GGA-PBE run on monoclinic ZnCdBi4O12 in Pm, no. 6 finished: E_mix (ref. ZnBi2O6 and CdBi2O6, both Pmn21) = 5.965 meV/atom